First-principles data

## a-Si2N2O (NH2: 1.7 nm⁻², OH: 3.4 nm⁻², NH: 3.4 nm⁻²), reaction O-H* + Hf(MeCp)2Me(OMe) → O-Hf(MeCp)2(OMe)* + CH4 (Hf(MeCp)2Me(OMe) = methoxo(methyl)bis(methylcyclopentadienyl)hafnium), 1.18 nm² surface unit cell
r2SCAN+rVV10 results
remark: one patch of a glass that a learned potential made; the slab has a lower form
Bader charge on the reacting H atom in the transition state: 0.55 e
Bader charge on the reacting Hf atom in the transition state: 2.33 e
Bader charge on the reacting C atom in the transition state: -0.48 e

## amorphous Al2O3 with 7.2 OH per nm², reaction O-H* + MoO2(acac)2 → O-MoO2(acac)* + Hacac (MoO2(acac)2 = bis(acetylacetonato)dioxomolybdenum) at a full inhibitor layer of acetylacetone (enol) (bound by Hacac + OH* → C5H7O2* + H2O; 3.6 per nm²), 1.11 nm² cell
r2SCAN+rVV10 results
remark: one patch of a glass that a learned potential made; the slab has a lower form
Bader charge on the reacting H atom in the transition state: 0.64 e
Bader charge on the reacting Mo atom in the transition state: 2.72 e

## clean Cu(111), reaction C4H11O3Si* + H2O → Si(nBu)(OH)3 + OH* at a full inhibitor layer of butyltrihydroxysilane (bound by Si(nBu)(OH)3 → SiC4H11O3* + ½ H2; 5.4 per nm²), 1.48 nm² surface unit cell
r2SCAN+rVV10 results
Bader charge on the reacting H atom in the transition state: 0.64 e

## wurtzite-type CoO(0001) surface with a bridging OH coverage of 5.7 nm⁻² (model of the native oxide of Co), reaction O-H* + HfCp(NMe2)3 → O-Hf(NMe2)3* + CpH (HfCp(NMe2)3 = (cyclopentadienyl)tris(dimethylamido)hafnium), 1.40 nm² surface unit cell
r2SCAN+rVV10 results
Bader charge on the reacting H atom in the transition state: 0.34 e
Bader charge on the reacting Hf atom in the transition state: 2.55 e